Calculated properties

We ran DFT (PBEsol) on Sn4CO (P2/m) and found that its mean Sn-site bond distance (CN = 3) is 2.425 Å.